First-principles data

Within DFT-PBEsol, Ge7Sb [R3m] (remark: doubtful: the cell and its end members may not have kept one structure) is found to have an energy of mixing from Sb and Ge in the R-3m structure of 40.16 meV/atom.